Simulation summary

Q: What does phonons at Γ and the response to a field (r2SCAN+rVV10) give for MgGa2GeSb4 in I-42m (temperature: 600, bands: hse06, carriers: electrons, doping: 19)?
A: The εs (AMSET input) is 15.9 and the polar phonon effective energy ħω_eff is 27 meV.

Q: What does phonons at Γ and the response to a field (r2SCAN) give for NaMoO2 in P-1 (temperature: 900, bands: hse06, carriers: electrons, doping: 19)?
A: The εs (AMSET input) is 12.3 and the polar phonon effective energy ħω_eff is 59 meV.